DFT results

NiAs-type magnesium selenide; PBE; ΔE_f: -1.24 eV/atom [expt.: MgSe (phase not stated): formation enthalpy = -272.9 kJ/mol]
CdMgSe2 (No. 160); PBEsol; ΔE_f: -0.88 eV/atom
TiTa2NbN4 (I-4m2); PBEsol; ΔE_f: -1.32 eV/atom
VTa3N4 (P-6m2); r²SCAN; ΔE_f: -1.30 eV/atom
AgCuSn3 (P3m1); AM05 (remark: doubtful: it includes the strain energy of another functional's geometry); ΔE_f: 0.07 eV/atom
KAsS2 (No. 166); PET-OMat-S (machine-learned potential); ΔE_f: -0.54 eV/atom
WVCN (No. 156); MACE-MPA-0 (machine-learned potential); ΔE_f: -0.36 eV/atom
NiCu3 (P-6m2); RPBE; ΔE_f: 0.02 eV/atom
Ti3CN2 (No. 164); r²SCAN; ΔE_f: -1.67 eV/atom
blue gold (In2Au); PBE; ΔE_f: -0.18 eV/atom [expt.: formation enthalpy = -18 kcal/mol (298.15 K)]
RuMoN (No. 129); TPSS (remark: doubtful: it includes the strain energy of another functional's geometry); ΔE_f: -0.06 eV/atom
RuTaN (No. 129); r²SCAN; ΔE_f: -0.69 eV/atom
B2AsSb (No. 115); SCAN; ΔE_f: 0.21 eV/atom
ScIn2N3 (No. 164); PET-OMAD-S (machine-learned potential); ΔE_f: -0.57 eV/atom
PbCaLi2O4 (No. 121); PBEsol; ΔE_f: -1.88 eV/atom
zinc-blende aluminum phosphide (No. 216); PBE; ΔE_f: -0.68 eV/atom [expt.: formation enthalpy = -166.5 kJ/mol (single crystal, 298 K)]
cristobalite-type boron arsenate; PBEsol; ΔE_f: -1.68 eV/atom
AlCo2Ag (P4/mmm); LDA; ΔE_f: 0.01 eV/atom
ZrNb2CN2 (No. 156); PBEsol; ΔE_f: -1.19 eV/atom
NbHfCN (No. 156); r²SCAN; ΔE_f: -1.21 eV/atom
NiHfSi (No. 216); r²SCAN; ΔE_f: -0.85 eV/atom
Hf3ZrN4 (Pm-3m); PBEsol; ΔE_f: -1.89 eV/atom
Sc4SN3 (Pm-3m); PET-OMAD-S (machine-learned potential); ΔE_f: -1.84 eV/atom
LiBePS4 (I-4); r2SCAN+D4 (remark: doubtful: it includes the strain energy of another functional's geometry); ΔE_f: -0.91 eV/atom